When CH2C(O)O adsorbed on Ru(0001) is calculated with rev-vdW-DF2, the shortest C–Ru bond length between adsorbate and surface is 2.19 Å, the shortest O–Ru bond length between adsorbate and surface is 2.05 Å, the adsorbate C–H bond length is 1.09 Å, the C–C bond length in the adsorbate is 1.46 Å and the adsorbate C–O bond length is 1.31 Å.